Calculated properties

At the GGA-PBEsol level, Cd2SeTe (Pmn21) shows an effective mass of electrons of 0.05 mₑ. According to GLLB-SC, SnPbSSe (Pm, no. 6) (-3% biaxial strain in (001), no Poisson relaxation) has an effective mass of electrons of 0.24 mₑ. At the mBJ level, PbH2GeO4 (I-42d) shows an effective mass of electrons of 1.81 mₑ. According to r²SCAN, Zn3CaO4 (Pmm2, no. 25) has an effective mass of electrons of 0.27 mₑ. At the AM05 level, Cd4SSe2Te (Cm, no. 8) (ε = -3% along [010], all other strain components zero) shows an effective mass of electrons of 0.07 mₑ. At the RPBE level, Au3RbS2 (C2/m, no. 12) shows an effective mass of electrons of 0.37 mₑ. According to GGA-PBE, Cu2LiNaTe2 (P-3m1, no. 164) has an effective mass of electrons of 0.12 mₑ. According to GGA-PBEsol, Na3LiZn2S4 (Imm2) has an effective mass of electrons of 0.23 mₑ.